self-trapped holes (a peroxide at charge +2) in amorphous In-Ga-Zn oxide (In:Ga:Zn = 2:1:1) (on atoms within a few Å of an O site at the top of the valence band, originally bonded to Zn at 1.98 Å, In at 2.15 Å, In at 2.17 Å, In at 2.32 Å) was studied in DD-PBE0 (remark: a learned potential made the glass; not checked against measurements, and a related check on crystals missed; a single hole may be bound too weakly; one site in one model; a lower form of another sort isn't counted), where its effective correlation energy U equals -1.22 eV.
an As dangling bond (backed by one Al, one Ga and one In) near the interface of Al2O3 on As-terminated In0.5Ga0.5As(001) (1.1 Å into the In0.5Ga0.5As from interface 1, the upper As-terminated (001) face of In0.5Ga0.5As against Al2O3, total charge 0, reaction: among the atoms of As• + H2O, a step that breaks O-H and forms As-H) was studied in LC-ωPBE (remark: one path at one site in one model; a more direct path may be much lower; may include a change elsewhere in the stack; not checked against measurements), where its energy of the transition state relative to the neutral dangling bond alone and H2O in the gas equals -0.16 eV.
HCOOH* + O* → HCOO* + OH* over Mo(110) at an O precoverage of 6.2 per nm² (periodic surface cell of 1.12 square nanometres) was studied in RPBE//rev-vdW-DF2 (remark: the layer rearranges into a higher form than its reference, and a lower one may exist), where its activation barrier from the separately adsorbed reactants equals 0.15 eV, its reverse activation barrier from the separately adsorbed products equals 0.65 eV and its energy of the transition state less that on the clean surface, both relative to the gas equals 0.78 eV.
a Si vacancy near the Si3N4/Si(001) interface (3.8 Å into the Si from interface 2, at a site bonded to 4 Si) was studied in r2SCAN (remark: one site in one model; includes a wider rearrangement of the stack; the same calculation in HSE06 missed its lab check), where its transition level above valence band of Si (0/-1) equals 0.47 eV.
The reaction SnCl4 → SnCl3* + Cl* on a-HfO2 (6.7 OH/nm²) (1.19 nm² periodic slab model) was studied in rev-vdW-DF2//r2SCAN+rVV10 (remark: not checked against measurements; one patch of a glass that a learned potential made), where its reaction energy (from the separated reactants to the adsorbed products) equals -1.36 eV.
An inhibitor layer of (dimethylamino)trimethylsilane (bound by SiMe3(NMe2) + H* → SiC3H9* + C2H7N) on (101) face of α-cristobalite (SiO2) bearing 4.9 single silanol groups per square nanometer (1.63 nm² periodic slab model) was studied in ωB97M-V//r2SCAN+rVV10 (remark: r2SCAN+rVV10 missed its lab check on layers' densities and losses), where its reaction energy per added molecule (from 0 to 0.6 per nm²) equals -1.03 eV, its reaction energy per added molecule (from 0.6 to 1.2 per nm²) equals -1.03 eV, its reaction energy per added molecule (from 1.2 to 1.8 per nm²) equals -1.00 eV, its reaction energy per added molecule (from 1.8 to 2.5 per nm²) equals -1.02 eV and its reaction energy per added molecule (from 2.5 to 3.1 per nm²) equals -0.40 eV.
Within rev-vdW-DF2//r2SCAN+rVV10, the reaction N(surface) + 3 HF(g) → 3 F(surface) + NH3(g) on β-Si3N4(0001) with 6.0 F and 6.0 NH per nm², after replacing 4.0 N per nm² by 3 F each (1.50 nm² cell) (remark: not checked against measurements; a rebuilt layer, which a real surface needn't reach) is found to have a mean reaction energy (from zero up to this coverage) of -2.71 eV and a mean reaction energy (from 2.7 per nm² up to this coverage) of -4.05 eV.
Within r2SCAN, an O atom (neighbours Zn at 1.97 Å (which has 4 O), Zn at 2.03 Å (4 O), Zn at 2.15 Å (4 O), In at 2.19 Å (4 O); 3.52 Å from the defect) at an O vacancy (charge +1; the missing O was bonded to 2 In and 1 Zn; nearest metals Zn at 1.8 Å, In at 2.2 Å, In at 2.3 Å, Zn at 3.2 Å and Zn at 3.3 Å) in amorphous InZnO_x (In/Zn = 1/3) (remark: a learned potential made the glass; it may ionize in a larger cell; this form is never the stable one in HSE06) is found to have a net s spin on the atom (in its PAW sphere) of 0.005 electrons and a net p spin on the atom (in its PAW sphere) of 0.054 electrons.
Within rev-vdW-DF2, D023 hafnium trialuminide is found to have a highest phonon frequency, without LO-TO splitting of 357 cm-1, a zero-point energy of 0.041 eV/atom and a vibrational entropy at 298 K per mole of formula units of 106.9 J/(mol K).
the product complex that precedes separation into Al(CH3)2(NH2) and Si(CH3)(OSiH3)3 in the vapor-phase Al(CH3)3 + Si(NH2)(OSiH3)3 reaction (singlet; second reactant: a molecular model of an amino group on oxide; surface modeled: silicon oxynitride) was studied in ωB97X-D3(BJ), where its Si-C distance (bond that the reaction forms) equals 1.84 Å and its Si-C Mayer bond order (bond that the reaction forms) equals 1.23.
Interstitial Fe in cubic BAs in F-43m (neutral, 2 unpaired electrons, 1e20 defects/cm³) was studied in HSE06 (partly with r2SCAN force constants) + T-matrix and Boltzmann transport (remark: the same calculation in r2SCAN missed its lab check; leaves out scattering by the defect's spin or reorientation; from a small supercell, whose images affect the defect strongly), where its mean phonon-defect scattering rate (1.5 THz) equals 0.26 ns⁻¹, its mean phonon-defect scattering rate (2 THz) equals 0.92 ns⁻¹, its mean phonon-defect scattering rate (3 THz) equals 6.8 ns⁻¹, its mean phonon-defect scattering rate (4 THz) equals 43 ns⁻¹, its mean phonon-defect scattering rate (6 THz) equals 98 ns⁻¹ and its mean phonon-defect scattering rate (8 THz) equals 72 ns⁻¹.
Within harmonic transition-state theory on optB88-vdW//rev-vdW-DF2, Ti(HBr)NBr2* → TiNBr2* + HBr* on N/Ti-terminated TiN(100) (remark: the same calculation in rev-vdW-DF2 missed its lab check on barriers; a bond is so stretched that an adsorbate may be little more than its pieces; freeing the products takes more than this barrier; a reactant or product has no intact minimum) is found to have a log10 of the forward rate constant in s⁻¹ (200 °C) of 12.1, a log10 of the forward rate constant in s⁻¹ (300 °C) of 12.1 and a log10 of the forward rate constant in s⁻¹ (400 °C) of 12.2.